Simulation summary

## Ag₃KCl₅F (Amm2, No. 38)
r2SCAN meta-GGA results
average distance between F and its 2 nearest neighbours: 2.278 Å